Computed values

When a free-standing (10-10) nanofilm (thickness 0.84 nm) of hexagonal molybdenum monophosphide in No. 187 (6 atomic layers, unlike faces with the top one P-terminated, with 9.7 Cl atoms/nm² adsorbed in an ordered layer on the top face) is calculated with RPBE on rescaled r2SCAN geometries, the density of states at the Fermi energy per conductor atom is 0.721 states/(eV atom).
We ran r2SCAN molecular dynamics on a primary O recoil in silicon(IV) oxide (α-quartz structure, bonded to 2 Si, 180-atom cell at 0 K, kicked about 3° off [0001], 68° from pointing at a bonded neighbour, on a line that passes 1.2 Å from the O atom 3.0 Å ahead) (remark: not checked against measurements) and found that its total formation energy of the relaxed defects left by a recoil of 14.3 eV is 7.82 eV.
When a missing Al atom in monoclinic CuAl in No. 12 (the 2d Al site, cell with β = 125°) is calculated with PBEsol + dilute-defect thermodynamics (remark: not checked against measurements), the effective energy of formation of the defect at low temperature, stoichiometric crystal is 1.06 eV.
When a shorted capacitor of wurtzite GaN (0001) between NiAl(110) electrodes (8 cation planes thick, CsCl-type NiAl strained to fit the film, abrupt single-domain model) is calculated with PBEsol on r2SCAN+rVV10 geometries (remark: the same calculation in r2SCAN+rVV10 missed its lab check; a band edge is near the Fermi level in r2SCAN+rVV10, so carriers may spill into the film; includes any change in the interface's bonding), the ΔΦ_B for electrons (P away from electrode − P toward electrode) is -0.76 eV.
We ran DD-PBE0 on HSE06 geometries on B incorporated on the Si sublattice adjacent to P incorporated on the Si sublattice in β-trisilicon tetranitride in No. 176 (charge +1, spin 1/2, about C1 symmetry, nucleus: N with 3 Si at 1.74 Å, 2.83 Å from the atom with the most spin) and found that its isotropic hyperfine parameter A_iso of ¹⁴N is 5.73 MHz, its axial part b of the ¹⁴N hyperfine interaction (A∥ = a_iso + 2b) is 4.93 MHz, its ¹⁴N nuclear quadrupole coupling constant is -1.48 MHz and its net spin within the atom's Voronoi cell is 0.085 electrons.
When a short-circuited SrRuO3/BaTiO3/SrRuO3 (001) capacitor with a tetragonal P4mm film and RuO2-terminated electrodes (17 cation planes thick, ending in BaO, cubic perovskite SrRuO3 strained to fit the film, abrupt single-domain model, with Sr in place of all the outermost cations at its top interface, polarized toward the top interface) is calculated with LDA on r2SCAN+rVV10 geometries (remark: the same calculation in HSE06 missed its lab check; sensitive to spin; a band edge may be pinned at the Fermi level), the electron SBH at the interface on the tail side of the polarization vector is 0.74 eV, the electron barrier height for polarization directed toward the interface is 0.08 eV, the hole barrier Φ_h at the interface with negative bound polarization charge is 1.01 eV and the Φ_p (P pointing toward the interface) is 1.67 eV.
When C on Si's site next to In on Si's site in diamond cubic Si in Fd-3m (in its lowest form at each charge) is calculated with DD-r2SCAN, the minimum eigenvalue of the elastic dipole tensor P(q = -1), electron chemical potential at the VBM (positive for a defect that expands the host) is -8.6 eV, the intermediate principal double-force moment of the defect (elastic dipole, positive = expansive), charge -1, Fermi level at the top of the valence band is -8.6 eV and the elastic dipole tensor, max. principal value (q = -1, E_F at VBM, > 0 for expansion) is -6.2 eV.
When a surface Hf atom (bonded to 6 O, and to F of the adsorbate; 1.9 Å below the adsorbate-free surface's top heavy atom) beside intact adsorbed CF4 on hydroxylated m-HfO2(-111) slab with 2.3 singly coordinated and 2.3 bridge-bonded OH groups per nm² of surface (coverage 0.76 per nm²) is calculated with PBEsol ΔSCF on r2SCAN+rVV10 geometries (remark: its lab check passed, but had no case like this; its calibration, in a metal, may not carry over; less sure for a transition metal in a compound), the Hf 4f7/2 core-level binding energy (CLBE, from the surface's pre-adsorption vacuum level, aligned to one measured peak) is 21.19 eV.
We ran r2SCAN on cubic elemental tantalum in No. 229 (in compression along [100], other stresses relaxed) and found that its Ta–Ta distance for the most elongated neighbor pair under 6% compressive strain is 3.392 Å, its Ta–Ta distance for the most elongated neighbor pair under 6.2% compressive strain is 3.397 Å, its Ta–Ta distance for the most elongated neighbor pair under 6.5% compressive strain is 3.403 Å, its Ta–Ta distance for the most elongated neighbor pair under 7% compressive strain is 3.414 Å, its Ta–Ta distance for the most elongated neighbor pair under 8% compressive strain is 3.433 Å and its Ta–Ta distance for the most elongated neighbor pair under 10% compressive strain is 3.471 Å.
We ran ωB97X-D3(BJ) on the gas-phase reaction Si(OCH3)3(CH2CH2CH3) + Si(O)(OSiH3)3 → Si(OCH3)3(CH2CH2CH2) + Si(OH)(OSiH3)3 (second reactant: a molecular model of a non-bridging oxygen, which is an Si-O radical; surface modeled: silica) and found that its activation entropy at 298 K and 1 bar relative to the separated reactants on the doublet surface is -225.7 J/(mol K) and its ΔZPE‡ (doublet, relative to separated reactants) is -1.6 kJ mol⁻¹.
When the reaction AlH(CH3)2* + TiBr4* → AlH(CH3)2Br* + TiBr3* on Al-terminated Al3Ti(110) is calculated with rev-vdW-DF2 (remark: this method missed its lab check; the program warned about an electronic state), the transition-state energy relative to the separately adsorbed reactants is 0.29 eV.
We ran HSE06 on r2SCAN+rVV10 geometries on a Pca2_1 ZrO2 (101) slab in vacuum (8 cation layers) (polar axis c, at -3% biaxial strain, bare, faces named by its polarization as cut) (remark: not checked against measurements) and found that its energy of the corresponding bulk at the same strain with respect to unstrained monoclinic (P21/c) bulk is 134.9 meV per cation.